Simulation summary

With r²SCAN+rVV10, we obtain for BH5LiN (space group Pbca, #61) a nearest neighbours (N–H) of 1.02 Å, a nearest neighbours (B–H) of 1.23 Å and a nearest neighbours (Li–H) of 1.96 Å. Calculations on Bi2GaPd3 (space group Cmc2_1, #36) with DFT-r2SCAN yield a nearest neighbours (Pd–Ga) of 2.52 Å and a nearest neighbours (Pd–Bi) of 2.78 Å.